First-principles data

According to r²SCAN, YbCu2Ge2 [I4/mmm] has a copper electric field gradient (Vzz) of -0.34 ×10²¹ V/m², an asymmetry parameter η of the Cu EFG tensor of 0.00, a Cu quadrupolar coupling constant CQ (absolute value) of 1.79 MHz, a maximum copper nuclear quadrupole resonance (NQR) frequency of 0.897 MHz, a germanium electric field gradient (Vzz) of 5.50 ×10²¹ V/m² and an asymmetry parameter η of the Ge EFG tensor of 0.00. At the r2SCAN+rVV10 level, Ta2CSe2 [No. 166] shows a tantalum electric field gradient (Vzz) of -7.59 ×10²¹ V/m², an asymmetry parameter η of the Ta EFG tensor of 0.00, a Ta quadrupolar coupling constant CQ (absolute value) of 582 MHz, a maximum tantalum nuclear quadrupole resonance (NQR) frequency of 125 MHz, a carbon electric field gradient (Vzz) of 0.05 ×10²¹ V/m² and an asymmetry parameter η of the C EFG tensor of 0.00. According to r²SCAN, Y5Al2 [No. 72] has an aluminum electric field gradient (Vzz) of 0.67 ×10²¹ V/m², an asymmetry parameter η of the Al EFG tensor of 0.48, an Al quadrupolar coupling constant CQ (absolute value) of 2.39 MHz and a maximum aluminum nuclear quadrupole resonance (NQR) frequency of 0.689 MHz. According to r²SCAN, Zr2Ni3Si4 [No. 64] has a zirconium electric field gradient (Vzz) of -6.45 ×10²¹ V/m², an asymmetry parameter η of the Zr EFG tensor of 0.94, a Zr quadrupolar coupling constant CQ (absolute value) of 27.5 MHz and a maximum zirconium nuclear quadrupole resonance (NQR) frequency of 7.33 MHz. According to r2SCAN+U, FeGe2O4 [P4122] has an iron electric field gradient (Vzz) of 10.7 ×10²¹ V/m² and an asymmetry parameter η of the Fe EFG tensor of 0.42. At the r2SCAN+rVV10 level, RbAgSnBr4 [No. 11] shows a rubidium electric field gradient (Vzz) of -3.86 ×10²¹ V/m², an asymmetry parameter η of the Rb EFG tensor of 0.12, a Rb quadrupolar coupling constant CQ (absolute value) of 12.5 MHz, a maximum rubidium nuclear quadrupole resonance (NQR) frequency of 6.25 MHz, a silver electric field gradient (Vzz) of -5.57 ×10²¹ V/m² and an asymmetry parameter η of the Ag EFG tensor of 0.48. At the r²SCAN level, SrCa4Pd5 [No. 123] shows a strontium electric field gradient (Vzz) of -3.14 ×10²¹ V/m², an asymmetry parameter η of the Sr EFG tensor of 0.00, a Sr quadrupolar coupling constant CQ (absolute value) of 23.1 MHz and a maximum strontium nuclear quadrupole resonance (NQR) frequency of 3.85 MHz. According to r2SCAN+rVV10, TlInAt2 [No. 166] has a thallium electric field gradient (Vzz) of -0.26 ×10²¹ V/m², an asymmetry parameter η of the Tl EFG tensor of 0.00, an indium electric field gradient (Vzz) of 0.117 ×10²¹ V/m², an asymmetry parameter η of the In EFG tensor of 0.00, an In quadrupolar coupling constant CQ (absolute value) of 2.19 MHz and a maximum indium nuclear quadrupole resonance (NQR) frequency of 0.365 MHz. At the r²SCAN level, scheelite LiErF4 shows a lithium electric field gradient (Vzz) of 0.117 ×10²¹ V/m², an asymmetry parameter η of the Li EFG tensor of 0.00, a Li quadrupolar coupling constant CQ (absolute value) of 0.113 MHz, a maximum lithium nuclear quadrupole resonance (NQR) frequency of 0.056 MHz, a fluorine electric field gradient (Vzz) of -3.22 ×10²¹ V/m² and an asymmetry parameter η of the F EFG tensor of 0.46. At the r2SCAN+rVV10 level, CsGaAsH [No. 156] shows a hydrogen electric field gradient (Vzz) of 0.90 ×10²¹ V/m², an asymmetry parameter η of the H EFG tensor of 0.00, a H quadrupolar coupling constant CQ (absolute value) of 0.062 MHz and a maximum hydrogen nuclear quadrupole resonance (NQR) frequency of 0.047 MHz. At the r2SCAN+U level, Ra2FePaO6 [No. 225] shows a radium electric field gradient (Vzz) of 0.00 ×10²¹ V/m², an iron electric field gradient (Vzz) of -0.006 ×10²¹ V/m², an asymmetry parameter η of the Fe EFG tensor of 0.00, an oxygen electric field gradient (Vzz) of 1.99 ×10²¹ V/m², an asymmetry parameter η of the O EFG tensor of 0.00 and an O quadrupolar coupling constant CQ (absolute value) of 1.23 MHz. At the r2SCAN+U level, Ra2LaMoO6 [No. 12] shows a molybdenum electric field gradient (Vzz) of 6.07 ×10²¹ V/m², an asymmetry parameter η of the Mo EFG tensor of 0.09, a Mo quadrupolar coupling constant CQ (absolute value) of 3.23 MHz and a maximum molybdenum nuclear quadrupole resonance (NQR) frequency of 0.967 MHz. According to r2SCAN+rVV10, AlNS2Cl6 [No. 11] has a nitrogen electric field gradient (Vzz) of -8.49 ×10²¹ V/m², an asymmetry parameter η of the N EFG tensor of 0.02, a N quadrupolar coupling constant CQ (absolute value) of 4.20 MHz and a maximum nitrogen nuclear quadrupole resonance (NQR) frequency of 3.17 MHz. According to r2SCAN+U, MnCrF4 [P21/c] has a manganese electric field gradient (Vzz) of -3.44 ×10²¹ V/m², an asymmetry parameter η of the Mn EFG tensor of 0.49, a Mn quadrupolar coupling constant CQ (absolute value) of 27.4 MHz, a maximum manganese nuclear quadrupole resonance (NQR) frequency of 7.89 MHz, a chromium electric field gradient (Vzz) of -4.73 ×10²¹ V/m² and an asymmetry parameter η of the Cr EFG tensor of 0.05. At the r2SCAN+rVV10 level, SrCe2Se4 [No. 122] shows a strontium electric field gradient (Vzz) of 2.49 ×10²¹ V/m², an asymmetry parameter η of the Sr EFG tensor of 0.00, a Sr quadrupolar coupling constant CQ (absolute value) of 18.4 MHz, a maximum strontium nuclear quadrupole resonance (NQR) frequency of 3.06 MHz, a selenium electric field gradient (Vzz) of -2.92 ×10²¹ V/m² and an asymmetry parameter η of the Se EFG tensor of 0.95. At the r2SCAN+rVV10 level, C2H10Li2N2O8S2 [No. 15] shows a nitrogen electric field gradient (Vzz) of 2.45 ×10²¹ V/m², an asymmetry parameter η of the N EFG tensor of 0.24, a N quadrupolar coupling constant CQ (absolute value) of 1.21 MHz, a maximum nitrogen nuclear quadrupole resonance (NQR) frequency of 0.980 MHz, a sulfur electric field gradient (Vzz) of -2.19 ×10²¹ V/m² and an asymmetry parameter η of the S EFG tensor of 0.17. According to r2SCAN+rVV10, TlBiCl4 [No. 15] has a thallium electric field gradient (Vzz) of -7.15 ×10²¹ V/m², an asymmetry parameter η of the Tl EFG tensor of 0.63, a bismuth electric field gradient (Vzz) of 7.47 ×10²¹ V/m², an asymmetry parameter η of the Bi EFG tensor of 0.55, a Bi quadrupolar coupling constant CQ (absolute value) of 76.3 MHz and a maximum bismuth nuclear quadrupole resonance (NQR) frequency of 12.4 MHz. According to r²SCAN, CaMgS2 [No. 63] has a calcium electric field gradient (Vzz) of -0.77 ×10²¹ V/m², an asymmetry parameter η of the Ca EFG tensor of 0.91, a Ca quadrupolar coupling constant CQ (absolute value) of 0.757 MHz, a maximum calcium nuclear quadrupole resonance (NQR) frequency of 0.148 MHz, a magnesium electric field gradient (Vzz) of -1.54 ×10²¹ V/m² and an asymmetry parameter η of the Mg EFG tensor of 0.01. At the r2SCAN+rVV10 level, Rb2SeS3 [No. 15] shows a rubidium electric field gradient (Vzz) of -1.28 ×10²¹ V/m², an asymmetry parameter η of the Rb EFG tensor of 0.74, a Rb quadrupolar coupling constant CQ (absolute value) of 4.13 MHz, a maximum rubidium nuclear quadrupole resonance (NQR) frequency of 2.25 MHz, a selenium electric field gradient (Vzz) of -67.4 ×10²¹ V/m² and an asymmetry parameter η of the Se EFG tensor of 0.26. According to r²SCAN, CaCuIn2 [No. 63] has a calcium electric field gradient (Vzz) of 1.51 ×10²¹ V/m², an asymmetry parameter η of the Ca EFG tensor of 0.69, a Ca quadrupolar coupling constant CQ (absolute value) of 1.49 MHz, a maximum calcium nuclear quadrupole resonance (NQR) frequency of 0.302 MHz, a copper electric field gradient (Vzz) of -1.29 ×10²¹ V/m² and an asymmetry parameter η of the Cu EFG tensor of 0.70. According to r²SCAN, Fe2Co2Ni2GaAl [No. 115] has a cobalt electric field gradient (Vzz) of -0.16 ×10²¹ V/m², an asymmetry parameter η of the Co EFG tensor of 0.01, a Co quadrupolar coupling constant CQ (absolute value) of 1.59 MHz, a maximum cobalt nuclear quadrupole resonance (NQR) frequency of 0.340 MHz, a nickel electric field gradient (Vzz) of 0.03 ×10²¹ V/m² and a gallium electric field gradient (Vzz) of 0.19 ×10²¹ V/m². At the r²SCAN level, SrIrTeO6 [No. 163] shows an oxygen electric field gradient (Vzz) of -11.8 ×10²¹ V/m², an asymmetry parameter η of the O EFG tensor of 0.76, an O quadrupolar coupling constant CQ (absolute value) of 7.30 MHz and a maximum oxygen nuclear quadrupole resonance (NQR) frequency of 2.01 MHz. According to r2SCAN+U, CaNiSnO(PO4)2 [No. 62] has a calcium electric field gradient (Vzz) of 2.49 ×10²¹ V/m², an asymmetry parameter η of the Ca EFG tensor of 0.83, a Ca quadrupolar coupling constant CQ (absolute value) of 2.45 MHz, a maximum calcium nuclear quadrupole resonance (NQR) frequency of 0.486 MHz, a nickel electric field gradient (Vzz) of 5.08 ×10²¹ V/m² and an asymmetry parameter η of the Ni EFG tensor of 0.53. According to r2SCAN+rVV10, Cs3LiU2Se6 [No. 12] has a lithium electric field gradient (Vzz) of 0.03 ×10²¹ V/m².